| formula | case | method | remark | segregation energy from a substitutional site in bulk Al3Sc (negative if bound) [eV] |
|---|---|---|---|---|
| Si in place of Sc at the Σ = 3 (112) symmetric tilt grain boundary (tilt axis [1-10]) in L1_2 Al3Sc | one solute per 1.64 nm² of GB, occupying the most loosely packed Sc site | r²SCAN | not checked against measurements | -2.17 |